At the r2SCAN meta-GGA level, BaSi4O9 (P321) shows a modulus of rigidity of 74 GPa and a Young modulus of 186 GPa.
According to r²SCAN+U+rVV10, Ba3Fe2O5Br2 (I213) has a modulus of rigidity of 23 GPa and a Young modulus of 62 GPa.
In the lab, CdSnAs2 (I-42d) shows a Young's modulus of 75.3 GPa. According to r²SCAN+rVV10, cadmium tin arsenide (CdSnAs2) (P2/m) has a modulus of rigidity of 18 GPa and a Young modulus of 44 GPa.
According to r2SCAN meta-GGA, rutile osmium dioxide has a modulus of rigidity of 109 GPa and a Young modulus of 293 GPa.
At the r2SCAN meta-GGA level, Cs2Mo3O10 (cesium molybdenum oxide) (C2/c) shows a modulus of rigidity of 8 GPa and a Young modulus of 22 GPa.
At the r2SCAN meta-GGA level, Ba2CuNbO6 (Fm-3m) shows a modulus of rigidity of 87 GPa and a Young modulus of 218 GPa.
According to r2SCAN meta-GGA, KHf4Ta2Sb3S18 (C2/m) has a modulus of rigidity of 12 GPa and a Young modulus of 29 GPa.
At the r2SCAN meta-GGA level, Ta3Ni11Te2 (tantalum nickel telluride) (I4/mmm) shows a modulus of rigidity of 45 GPa and a Young modulus of 112 GPa.
At the r2SCAN meta-GGA level, Ir2(SeO3)3 (P63/m) shows a modulus of rigidity of 31 GPa and a Young modulus of 80 GPa.
At the r2SCAN meta-GGA level, NaPd2Si2 (I4/mmm) shows a modulus of rigidity of 28 GPa and a Young modulus of 76 GPa.
According to r²SCAN+rVV10, K2CaSi4O10 (P-1) has a modulus of rigidity of 24 GPa and a Young modulus of 61 GPa.
At the r2SCAN meta-GGA level, Li7Ti16N24 (Pmmm) shows a modulus of rigidity of 146 GPa and a Young modulus of 357 GPa.
According to r2SCAN meta-GGA, intermetallic Fe2Rh3Zn (P-3m1) has a modulus of rigidity of 104 GPa and a Young modulus of 268 GPa.
At the r²SCAN+rVV10 level, Rh2SnTe (rhodium tin telluride) (P21/m) shows a modulus of rigidity of 58 GPa and a Young modulus of 153 GPa.
As measured, C (Fd-3m) has a shear modulus of 534.3 GPa (diamond, Brillouin scattering) and a Young's modulus of 1000 GPa (diamond, 298 K). At the r2SCAN meta-GGA level, cubic diamond (carbon) shows a modulus of rigidity of 548 GPa and a Young modulus of 1171 GPa.
According to r²SCAN+rVV10, NH4Mo7S14·3NH3 (P3) has a modulus of rigidity of 18 GPa and a Young modulus of 44 GPa.